First-principles data

Calculations on AcCl3 [P63/m] with r²SCAN+rVV10 shifted to the HSE06 gap yield a direct absorption onset at α = 1 μm⁻¹ of 6.92 eV, a theoretical optical absorption onset relative to Eg of 0.55 eV, a direct absorption onset at α = 10 μm⁻¹ of 7.28 eV, a 589 nm absorption coefficient due to k-conserving transitions of 0.00 per μm and an ideal solar cell efficiency for a 0.5 μm thick absorber with direct absorption only of 0.0 %. With r²SCAN+rVV10 shifted to the HSE06 gap, we obtain for C24H42As2Br2Pd [P-1] a direct absorption onset at α = 1 μm⁻¹ of 3.52 eV, a theoretical optical absorption onset relative to Eg of 0.27 eV, a direct absorption onset at α = 10 μm⁻¹ of 3.61 eV, a 589 nm absorption coefficient due to k-conserving transitions of 0.00 per μm and an ideal solar cell efficiency for a 0.5 μm thick absorber with direct absorption only of 1.5 %. With r²SCAN shifted to the HSE06 gap, we obtain for Ca2Ti7O16 [R-3] a direct absorption onset at α = 1 μm⁻¹ of 4.35 eV, a theoretical optical absorption onset relative to Eg of 0.19 eV, a direct absorption onset at α = 10 μm⁻¹ of 4.49 eV, a 589 nm absorption coefficient due to k-conserving transitions of 0.00 per μm and an ideal solar cell efficiency for a 0.5 μm thick absorber with direct absorption only of 0.0 %. With r²SCAN shifted to the HSE06 gap, we obtain for CuO [I4/m] a direct absorption onset at α = 1 μm⁻¹ of 3.07 eV, a theoretical optical absorption onset relative to Eg of 0.31 eV, a direct absorption onset at α = 10 μm⁻¹ of 3.17 eV, a 589 nm absorption coefficient due to k-conserving transitions of 0.00 per μm and an ideal solar cell efficiency for a 0.5 μm thick absorber with direct absorption only of 3.3 %.